Calculated properties

formula & symmetry & functional & remark & result \\
\hline
ordered Ge0.5Si1.5C3 & Cm & WC & doubtful: it includes the strain energy of another functional's geometry & heat of formation 0.51 eV atom⁻¹ \\
ordered NaO3I0.5Br0.5 & Cm & MACE-MPA-0 (machine-learned potential) & without LO-TO splitting & highest phonon wavenumber at q = 0 (without LO–TO splitting) 810 cm⁻¹ \\